According to DFT (r2SCAN), FeSb$_2$O$_6$ in P4$_2$/mnm, tetragonal has a magnetic moment per atom of 0.46 Bohr magnetons per atom. At the DFT (r2SCAN) level, a neutral native S interstitial (S$_{i}$) in Cd$_4$SSe$_3$ in Pm, monoclinic (32 atoms/cell) shows a theoretical maximum gap around the Fermi energy of 0.638 eV and a theoretical gap between the highest occupied and lowest unoccupied levels of 0.638 eV. According to DFT (PBEsol), the PtRb$_2$As$_2$ (100) surface in Cmcm, orthorhombic (film 13.2 angstroms in thickness) has an electron work function of 2.17 eV. According to DFT (PBEsol), the (110) surface of VW2GeSi5 in I4mm (6.8 Å film) has an E$_{surf}$ of 2.38 J m⁻². At the WC level, neutral H at an interstitial site (H$_{i}$) in RhCuF$_6$ in R$\bar{3}$, rhombohedral (32 atoms/cell) shows a theoretical maximum gap around the Fermi energy of 1.224 eV and a theoretical gap between the highest occupied and lowest unoccupied levels of 0.000 eV. According to hybrid DFT (HSE06), WLuO$_4$ in C2/c, monoclinic (remark: doubtful: it includes the strain energy of another functional's geometry) has a formation energy from the elements of -2.68 eV per atom. According to HISS, the Nb$_2$Ta$_2$Ti (100) surface in C2/m, monoclinic (film 20.0 angstroms in thickness) has a density of states N(E) averaged over approximately E$_F$ ± 0.2 eV of 1.014 states/eV per atom. According to DFT (r2SCAN), Ta on the Nb site (Ta$_{Nb}$) (site 1 of 3) in V$_2$Nb$_3$C$_2$N$_3$ in P3m1, trigonal (1 out of 12) has a density of states N(E) averaged over approximately E$_F$ ± 0.4 eV of 0.506 states/eV per atom. At the MACE-MPA-0 (machine-learned potential) level, N substituting for O in YbBi2O4I in P4/mmm (1 in 16) shows a substitution energy E$_{sub}$ of 4.61 eV. At the DFT (r2SCAN) level, Cr on the Cu site (Cr$_{Cu}$) in orthorhombic lanthanum cuprate (1 out of 4) shows a unit-cell edge length a of 5.395 Å, a lattice constant b of 12.85 Å, a c of 5.573 Å, a mean dopant-site bond length (CN = 4) of 1.932 Å and a lattice volume change on a per-atom basis of 1.354 %. According to r2SCAN+D3(BJ)+SOC, the (100) surface of TaIrZn2 in I-4m2 (10.4 Å film) has a theoretical electronic band gap of 0.00 eV. According to r2SCAN+rVV10, MnTa in Pm$\bar{3}$m, cubic has a theoretical electronic band gap of 0.00 eV.